| compound | case | theory | remark | result |
|---|---|---|---|---|
| shorted MIM capacitor with a wurtzite GaN(0001) dielectric and Mo(110) electrodes | 8 cation planes thick, bcc Mo strained to fit the film, abrupt single-domain model, at the interface that the polarization points away from | r²SCAN+rVV10 | not checked against measurements | number of contacts from film N to electrode Mo, normalized by interface area 20.5 per nm²; shortest N(film)–Mo(electrode) distance 2.13 Å; mean contact distance d(N_film–Mo_electrode) 2.37 Å; number of contacts from film Ga to electrode Mo, normalized by interface area 20.5 per nm²; shortest Ga(film)–Mo(electrode) distance 2.76 Å; mean contact distance d(Ga_film–Mo_electrode) 3.03 Å |
| Si2H6* → SiH3SiH2* + H* on Rh(111) already carrying 4.0 × 10¹⁴ Cl adatoms/cm² | surface cell area 1.01 nm² | harmonic transition-state theory on r²SCAN+rVV10//rev-vdW-DF2 | the same calculation in rev-vdW-DF2 missed its lab check on clean surfaces' barriers; a bond is so stretched that an adsorbate may be little more than its pieces; an adsorbed state may be short-lived; the saddle is mainly another motion than the bond's breaking; the slab's lower magnetic state isn't used | log10 kb (s⁻¹ per site, unit coverages) at 300 °C -19.5 |
| hydroxylated m-HfO2(-111) slab with 2.3 singly coordinated and 2.3 bridge-bonded OH groups per nm² of surface | surface O atom (bonded to 2 Hf, and to Hf of the adsorbate; 0.7 Å below the adsorbate-free surface's top heavy atom) beside the adsorbed product of the step (O)2Hf(NEtMe)2* + H2O → (O)2Hf(NEtMe)(OH)* + HNEtMe (earlier: Hf(NEtMe)4 binds at O-H and loses NEtMe as HNEtMe, then the grafted group loses NEtMe as HNEtMe to another O-H), adsorption density 0.76 nm⁻² | r²SCAN on r²SCAN+rVV10 geometries | the product may have lower forms | initial-state Bader charge of O (no core hole) -1.31 e; final-state partial charge on O from Bader analysis, including the charge of the core hole -0.79 e |
| amorphous phase of InGaZnO4 (3 K/ps quench) | O atom (bonded to 1 In, 2 Ga and 1 Zn at 1.92 to 2.25 Å), melt-quench model no. 8, without defects | r²SCAN with semicore states | such values missed their lab check; a learned potential made the glass | ¹⁷O quadrupole coupling constant (C_Q) -1.74 MHz |